Computed values

Within ωB97M-V//r2SCAN+rVV10, the reaction O-Sb(NMe2)2* + H2O + H2O → O-Sb(NMe2)(OH)* + HNMe2 + H2O (co-reactant's ligand exchange; following O-H* + Sb(NMe2)3 → O-Sb(NMe2)2* + HNMe2; the grafted Sb is bonded to one O of the surface) on low-cristobalite SiO$_2$(101) with 4.9 single silanol groups per square nanometre (1.63 nm² cell) (remark: not checked against measurements) is found to have a co-adsorption energy of both molecules before reaction, negative if bound of -1.07 eV, an E$_{rxn}$ (separated products vs. separated reactants) of -0.15 eV, a reaction energy for the lowest-energy site found, between separated reactants and separated products of -0.36 eV, a ΔE$_{rxn}$ from the separated reactants to the adsorbed products, prior to desorption of -1.03 eV and an energy required to desorb both gaseous products of 0.88 eV.